First-principles data

crystal; symmetry; case; theory; E(ε) − E(0) [meV/atom]; σ (uniaxial, tension positive) [GPa]
YCr6Ge6 (yttrium chromium germanide); P6/mmm; ε_[0001] = +0.5%, uniaxial; PET-OMAD-S (machine-learned potential); 0.326; 1.567